compound & case & theory & remark & result \\
\hline
threefold-coordinated C atom (Si_3≡C•) near the interface of SiO$_{2}$ on polar 4H-SiC faces & 0.8 Å into the 4H-SiC from interface 2, the C face, (000-1), of 4H-SiC against SiO2, total charge 0, reaction: C• + HF → C-F + H & LC-ωPBE & one path at one site in one model; not checked against measurements & E$_{IS}$ relative to neutral DB + HF(g) 0.27 eV; transition-state energy, E$_{TS}$, with the bare neutral dangling bond and HF in the gas phase as the energy zero 3.34 eV; FS energy referenced to the separated reactants, neutral dangling bond and gas-phase HF 2.15 eV; reaction energy referenced to isolated reactants, with the products fully separated 2.08 eV \\
a Si dangling bond (backed by two O and one Si) near the interface of SiO2 on Si(110) & 1.4 Å into the amorphous SiO2 from interface 1, total charge 0, reaction: Si• + HF → Si-F + H & LC-ωPBE & one path at one site in one model; the released atom ends up bonded, not free; not checked against measurements & E$_{IS}$ relative to neutral DB + HF(g) -0.02 eV; FS energy referenced to the separated reactants, neutral dangling bond and gas-phase HF -1.04 eV; reaction energy referenced to isolated reactants, with the products fully separated -0.74 eV \\